Calculated properties

At the r2SCAN+rVV10 level, BaAlSbS4 [P2_1/m, no. 11] shows a mean Bader charge (Ba) of 1.55 e, a mean Bader charge (Al) of 2.35 e, a mean Bader charge (Sb) of 1.30 e and a mean Bader charge (S) of -1.30 e. According to r2SCAN meta-GGA, HgZn3S4 [Pmn2_1, no. 31] has an elastic constant (C11) of 112 GPa, an elastic constant (C12) of 56.5 GPa, an elastic constant (C13) of 45.4 GPa, an elastic constant (C22) of 112 GPa, an elastic constant (C23) of 45.2 GPa and an elastic constant (C33) of 137 GPa. At the HSE06 hybrid DFT level, Ca2MgS3 [Immm] shows a theoretical band gap of 3.66 eV. At the r2SCAN meta-GGA level, CrPt2Si3 [Pmc21] shows a states at the Fermi level per eV per atom of its element (Cr 3d) of 0.26, a states at the Fermi level per eV per atom of its element (Pt 5d) of 0.064 and a states at the Fermi level per eV per atom of its element (Si 3p) of 0.075.